non-crystalline SiO2 with 4.1 surface OH groups per square nanometer, HfCl4 adsorbed on a full inhibitor layer of tris(dimethylamino)(methyl)silane (bound by SiMe(NMe2)3 + H* → SiC5H15N2* + C2H7N; 1.4 per nm²), 1.45 nm² surface unit cell; transition-state theory on rev-vdW-DF2//r2SCAN+rVV10 (remark: not checked against measurements; one patch of a glass that a learned potential made; the slab has a lower form; with estimated vibrations); Arrhenius activation energy for molecular desorption (250 °C): 0.57 eV; log10 of the first-order rate constant for molecular desorption in s⁻¹ at 150 °C: 10.4; log10 of the first-order rate constant for molecular desorption in s⁻¹ at 250 °C: 11.7; log10 of the first-order rate constant for molecular desorption in s⁻¹ at 350 °C: 12.6
non-crystalline HfO2 with 6.7 surface OH groups per square nanometer, HfCl4 adsorbed on a full inhibitor layer of benzenethiol (bound by PhSH + OH* → C6H5S* + H2O; 4.2 per nm²), less one molecule per cell,, 1.19 nm² surface unit cell; transition-state theory on optB88-vdW//r2SCAN+rVV10 (remark: not checked against measurements; one patch of a glass that a learned potential made; with estimated vibrations); Arrhenius activation energy for molecular desorption (250 °C): 1.16 eV; log10 of the first-order rate constant for molecular desorption in s⁻¹ at 150 °C: 4.8; log10 of the first-order rate constant for molecular desorption in s⁻¹ at 250 °C: 7.4; log10 of the first-order rate constant for molecular desorption in s⁻¹ at 350 °C: 9.2